Computed values

a free-standing (001) film of 6 cation layers cut from polar orthorhombic (Pca21) Hf0.5Zr0.5O2, polar axis c, Hf and Zr in alternate planes, 1×2 cell, with 1 × (OH⁻ added on the positive face and H⁺ added on the negative face) per 53 Å² cell by one-shot HSE06 on r2SCAN+rVV10 orbitals and geometries (remark: not checked against measurements; sensitive to the arrangement of H; the k-mesh can miss a band edge) → E_ea relative to the bulk conduction-band edge (positively polarised face) 2.99 eV, electron affinity χ of the negatively poled surface, referenced to the bulk conduction band minimum 1.95 eV